trigonal HfPd2P2 in P-3m1, trigonal by PBEsol (remark: without LO-TO splitting) -> highest optical phonon frequency at Γ 332 cm^-1
(1 0 0) monoclinic Mg4NiO5 surface in C2/m, monoclinic, film 12.8 angstroms in thickness by r2SCAN -> maximum local spin moment 1.664 μ_B
(11-20) rhombohedral CaRhSb2 surface in R3m, rhombohedral, film 8.5 angstroms in thickness by r2SCAN (remark: doubtful: the gap is so narrow that the bands may be crossed or inverted) -> theoretical minimum direct band gap 0.342 eV
monoclinic Ga2Al10As7PSb4 in Cm, monoclinic by optPBE-vdW -> heat of formation -0.37 eV/atom
triclinic Pb6Te3SeBr4 in P1, triclinic by optPBE-vdW (remark: doubtful: it includes the strain energy of another functional's geometry) -> alloy formation enthalpy from the C2/m parent compounds Pb3Te2Br2 and Pb3Se2Br2 3.930 meV per atom
rhombohedral BaCaCuAl in R3m, rhombohedral, neutral point defect V_Cu, 28 atoms per supercell by TM -> DOS near EF (about ±0.4 eV) 0.961 states/eV per atom
(0 1 0) orthorhombic Pt3In2Sb surface in Cmcm, orthorhombic, film 7.1 angstroms in thickness by HSE06 (remark: doubtful) -> vacuum work function 4.29 eV
orthorhombic LaCN2F in Cmcm, orthorhombic, point defect P_N, site fraction 1/20 by HSE06 -> unit-cell parameter a 3.843 Å, length of lattice vector b 9.083 Å, cell parameter along the c axis 7.943 Å, ⟨dNN⟩ at the dopant site 1.630 Å, volumetric strain based on volume per atom 4.557 %